Calculated properties

derived from the RPA on formation and cohesion (on PBEsol's orbitals) run on Li10Cu2BN5 in R-3m finished: formation energy per N atom by the RPA = -1.80 eV